tetragonal SnIn2Ag3 (P4/mmm), +1.5% uniaxial strain along [100]; r2SCAN; volume per atom: 21 Å³ per atom